First-principles data

Zn₂SnSe₂S₂ (P2, no. 3) was studied in HSE06, where its average bond length from Se to its 3 closest atoms equals 2.494 Å and its average bond length from S to its 3 closest atoms equals 2.384 Å.
Within HSE06, a neutral Ti vacancy in TiV₂Ru (F4̄3m, no. 216) (32-atom simulation cell, with respect to the elemental phases) (remark: doubtful: it includes the strain energy of another functional's geometry) is found to have an energy of formation of 3.04 eV.
Within PBEsol, a La atom occupying a Nb lattice site in Nb₄O₅ (P4₂/nmc, no. 137) (1/16 substitution) is found to have a substitution energy E_sub of 0.34 eV.
A neutral N vacancy in Ti₄AuSbN₂ (P6̄m2, no. 187) (supercell of 32 atoms) was studied in OFR2, where its DOS near E_F (about ±0.4 eV) equals 0.707 states/eV per atom.